First-principles data

F-adsorbed hcp Ru(0001) surface with one F adatom per surface cell, simulation cell covering 101 Å² of surface by r2SCAN meta-GGA -> mean Ru-F bond length between added atoms and the substrate 2.25 Å